DFT results

## AlN, aluminum-site arsenic (As_Al), charge -1, spin 1/2, about Cs symmetry, nucleus: Al with 4 N at 1.89 to 1.90 Å, 2.81 Å from the atom with the most spin, mean of 2 alike
PBEsol on HSE06 geometries results
remark: this charge is never the stable one
e²qQ/h of ²⁷Al: -1.68 MHz
spin-up minus spin-down electron count in the atom's Voronoi cell: 0.042 electrons

## α-Al2O3 (space group R-3c), interstitial Al, charge -2, spin 1/2, about C3 symmetry, nucleus: Al with 6 O at 2.00 to 2.14 Å, 2.41 Å from the atom with the most spin
DD-PBE0 on HSE06 geometries results
remark: the state is in doubt
e²qQ/h of ²⁷Al: -14.1 MHz
spin-up minus spin-down electron count in the atom's Voronoi cell: 0.013 electrons